crystal, system, method, remark, voltage of the top-side vacuum with respect to the bottom-side vacuum at a path length s of 0.29 Å [V], voltage of the top-side vacuum with respect to the bottom-side vacuum at a path length s of 0.66 Å [V], voltage of the top-side vacuum with respect to the bottom-side vacuum at a path length s of 0.89 Å [V], voltage of the top-side vacuum with respect to the bottom-side vacuum at a path length s of 1.19 Å [V], voltage of the top-side vacuum with respect to the bottom-side vacuum at a path length s of 1.49 Å [V], voltage of the top-side vacuum with respect to the bottom-side vacuum at a path length s of 1.8 Å [V]
monolayer In₂S₃ in the α-In₂Se₃ structure, "at -4% biaxial strain, uniform polarization reversal at fixed lattice, starting with the fourfold metal below and sixfold above, s is the path length over all atoms", r2SCAN+rVV10, not checked against measurements, -1.66, -1.56, -1.45, -1.23, -0.94, -0.59